First-principles data

Task: estimate the SOGGA result for ZrTa$_3$Ga$_2$ (Fmm2).
Answer: formation energy per atom -0.35 eV per atom

Task: estimate the DFT-PBEsol result for Na$_2$Pd$_3$Se$_4$ (Fmmm).
Answer: formation energy per atom -0.57 eV per atom

Q: What does GAM give for TaW2MoCo2 (Fmm2)?
A: The formation energy per atom is 0.08 eV per atom.

Task: estimate the TM result for Hf2RuZn (Fm-3m).
Answer: formation energy per atom -0.40 eV per atom

Q: What does SCAN+rVV10 give for TiCuAg (I4mm)?
A: The formation energy per atom is -0.05 eV per atom.

Q: What does r²SCAN+SOC give for TaNbWSi$_6$ (P2)?
A: The formation energy per atom is -0.40 eV per atom.

Q: What does DFT-PBEsol give for Ba$_2$TlTaO$_6$ (Fm$\bar{3}$m)?
A: The formation energy per atom is -2.53 eV per atom.

Task: estimate the DFT-PBEsol result for Fe6InPb5 (Imm2).
Answer: formation energy per atom 0.29 eV per atom